Calculated properties

| Crystal | Theory | Remark | Migration barrier of the interstitial N (along [1-210]) [eV] | Migration barrier of the interstitial N (along [30-3-2]) [eV] |
|---|---|---|---|---|
| N transport along the (10$\bar{1}$3)/[1$\bar{2}$10] symmetric tilt grain boundary in hexagonal close-packed Ru | DFT-PBEsol | the same calculation in r2SCAN missed its lab check | 1.42 | 2.28 |